First-principles data

LiZr (space group P4/nmm, no. 129), (100) surface plane, 9.0 Å thick film / LDA / DOS within ~0.2 eV of EF: 0.888 states/eV per atom
HfZr2TiO8 (space group I-42m), neutral Zr vacancy, 24-atom cell, from the pure elements / r²SCAN / formation energy E_f: 17.58 eV